formula  space group  case  functional  result
CoTe₅  P2/m, #10  under 3 GPa  DFT-PBEsol  a-axis length 3.810 angstrom; unit cell dimension b 5.814 angstrom; c lattice constant 7.227 angstrom; D_calc 7.459 g/cc; average nearest-neighbor distance 2.728 angstrom; shortest Te–X distance (X in the first shell) 2.508 angstrom
Cr₂MnSe₄  P1̄, #2  -2% biaxial strain parallel to (001)  hybrid DFT (HSE06)  net spin moment 0.00 μ_B/atom